Al_In with added H near the a-HfO2/a-In3GaZn2O8 interface, distance from interface 1 into the amorphous In3GaZn2O8: 1.5 Å by HSE06 (remark: one site in one model; the passivant doesn't stay bonded at the defect; its depth differs with its charge; not checked against measurements) -> binding energy (positive if bound) relative to interstitial H 6.3 Å into the amorphous In3GaZn2O8, Fermi level at mid-gap of amorphous In3GaZn2O8 0.32 eV, binding energy versus interstitial H 6.3 Å into amorphous In3GaZn2O8, positive if bound, n-type limit with E_F at the a-In3GaZn2O8 CBM 0.32 eV